DFT results

According to r2SCAN, a Zn atom (bonded to 3 O; to 4 O without the defect; 2.28 Å from the defect) at an O vacancy (charge 0; the missing O was bonded to 2 Ga and 2 Zn; nearest metals Ga at 1.4 Å, Zn at 1.6 Å, Zn at 2.3 Å, Ga at 2.4 Å and Zn at 3.5 Å) in amorphous InGaZnO4 (remark: not checked against measurements; a learned potential made the glass; with the core hole its sign may differ) has an initial-state Zn 1s core-level binding energy shift relative to the Zn average in the defect-free film of 0.76 eV and an initial-state Zn 1s core-level shift (CLS) from the same atom's binding energy in the pristine structure of 0.82 eV.
According to r2SCAN, a Zn atom (bonded to 4 O; 3.31 Å from the defect) at interstitial H (charge -1; as H on metal; nearest metals Zn at 1.7 Å, Zn at 1.7 Å, Zn at 2.9 Å, Ga at 3.0 Å and Zn at 3.3 Å) in amorphous In-Ga-Zn oxide (In:Ga:Zn = 1:3:6) (remark: not checked against measurements; a learned potential made the glass; usually not the lowest form at this charge; includes a lasting rearrangement of the glass; without the cell's charged background, about 0.2 eV higher per unit of positive charge; with the core hole its sign may differ) has an initial-state Zn 1s core-level binding energy shift relative to the Zn average in the defect-free film of 0.00 eV and an initial-state Zn 1s core-level shift (CLS) from the same atom's binding energy in the pristine structure of 0.02 eV.
At the r2SCAN level, a Zn atom (neighbours O at 1.92, 1.95 and 1.99 Å; H at 1.73 Å; nearest metal Zn at 2.98 Å; 1.73 Å from the defect) at an O vacancy holding one H (charge -1; as H on metal; the missing O was bonded to 1 In, 2 Ga and 1 Zn; nearest metals Zn at 1.8 Å, In at 2.2 Å, Ga at 2.4 Å, Ga at 3.1 Å and Zn at 3.4 Å) in amorphous In-Ga-Zn-O (In:Ga:Zn = 1:2:1) (remark: not checked against measurements; a learned potential made the glass; it may ionize in a larger cell; metals trap two of the electrons, and in HSE06 such forms are almost never as stable as charge +1; without the cell's charged background, about 0.2 eV higher per unit of positive charge; with the core hole its sign may differ) shows an initial-state Zn 1s core-level binding energy shift relative to the Zn average in the defect-free film of 0.30 eV and an initial-state Zn 1s core-level shift (CLS) from the same atom's binding energy in the pristine structure of 0.72 eV.
At the r2SCAN level, a Zn atom (bonded to 4 O; 2.67 Å from the defect) at interstitial H (charge -1; as H on metal; nearest metals In at 2.0 Å, In at 2.1 Å, Zn at 2.4 Å, Zn at 2.6 Å and Zn at 2.7 Å) in amorphous In-Zn-O with In:Zn = 1:3 (remark: not checked against measurements; a learned potential made the glass; usually not the lowest form at this charge; without the cell's charged background, about 0.2 eV higher per unit of positive charge; with the core hole its sign may differ) shows an initial-state Zn 1s core-level binding energy shift relative to the Zn average in the defect-free film of 0.05 eV and an initial-state Zn 1s core-level shift (CLS) from the same atom's binding energy in the pristine structure of -0.13 eV.
According to r2SCAN, a Zn atom (neighbours O at 1.85, 1.88 and 1.95 Å; nearest metal Zn at 2.90 Å; 2.43 Å from the defect) at an O vacancy (charge +2; the missing O was bonded to 2 In and 2 Zn; nearest metals In at 2.2 Å, Zn at 2.3 Å, Zn at 2.4 Å, In at 2.6 Å and Zn at 3.4 Å) in amorphous In-Zn-O with In:Zn = 1:2 (remark: not checked against measurements; a learned potential made the glass; includes a lasting rearrangement of the glass; without the cell's charged background, about 0.2 eV higher per unit of positive charge; with the core hole its sign may differ) has an initial-state Zn 1s core-level binding energy shift relative to the Zn average in the defect-free film of 1.38 eV and an initial-state Zn 1s core-level shift (CLS) from the same atom's binding energy in the pristine structure of 1.10 eV.
According to r2SCAN, a Zn atom (bonded to 4 O; 3.65 Å from the defect) at interstitial H (charge -1; as H on metal; nearest metals Zn at 1.7 Å, Zn at 1.7 Å, In at 2.8 Å, Ga at 3.0 Å and Zn at 3.4 Å) in amorphous In-Ga-Zn oxide (In:Ga:Zn = 1:1:4) (remark: not checked against measurements; a learned potential made the glass; usually not the lowest form at this charge; without the cell's charged background, about 0.2 eV higher per unit of positive charge; with the core hole its sign may differ) has an initial-state Zn 1s core-level binding energy shift relative to the Zn average in the defect-free film of 0.31 eV and an initial-state Zn 1s core-level shift (CLS) from the same atom's binding energy in the pristine structure of -0.01 eV.